Within r2SCAN+rVV10, the etch step (*O)SiF3 + F(g) → *O• + SiF4(g) (F• breaking the last Si-O back bond, from the Si side; once the site has reacted with 1 HF) on amorphous SiO2 with 4.1×10¹⁴ F atoms/cm² (at a site where one Si atom starts bonded to F at 1.56, F at 1.56, F at 1.57, O at 1.60 Å, 1.45 nm² cell) (remark: not checked against measurements; one patch of a glass that a learned potential made; one site of one small amorphous model; the surface is metastable, as it has a lower form) is found to have an adsorption energy E_ads prior to reaction, with negative values for exothermic adsorption of -0.30 eV, an overall reaction energy, separated reactants to separated products of -0.72 eV, an energy of the adsorbed products relative to the separated reactants, before desorption of -1.00 eV and a product desorption energy of 0.28 eV.

Within HSE06-D3(BJ)//r2SCAN+rVV10, the etch step (*Ge)2(*GeH)GeH + N2O(g) → (*Ge)2GeH-O-*GeH + N2(g) (N2O inserting O into the Ge-Ge dimer bond) on Ge(100)-2×1 with the dangling bond of every dimer atom saturated by one H (1.28 nm² cell) (remark: not checked against measurements) is found to have an adsorption energy ΔE_ads of the unreacted species (more negative = more strongly bound) of -0.16 eV, an overall reaction energy (isolated reactants to isolated products) of -2.88 eV, a reaction energy ΔEr (free reactants to adsorbed products, desorption excluded) of -3.00 eV and a desorption energy of the gas-phase product of 0.12 eV.

Within rev-vdW-DF2//r2SCAN+rVV10, the etch step (*N)2(*NH)Si(OH) + H2O(g) → (*N)(*NH)Si(OH)2 + *NH (H2O breaking the Si-N back bond (to *N), with a neighbouring group of the surface as the proton's relay) on a-Si3N4 surface model with 4.3 NH2 sites and 4.3 NH sites per nm² (at the Si that starts bonded to O at 1.64, N at 1.71, N at 1.79 and N at 1.86 Å, whose 1.86 Å bond breaks, 1.16 nm² cell) (remark: not checked against measurements; one patch of a glass that a learned potential made; one site of one small amorphous model; the surface is metastable, as it has a lower form) is found to have an adsorption energy ΔE_ads of the unreacted species (more negative = more strongly bound) of -0.66 eV.